Calculated properties

We ran HSE06@PBE on Ge<sub>5</sub>SiN<sub>8</sub> (space group R-3m) and found that its calculated VBM–CBM gap is 3.26 eV.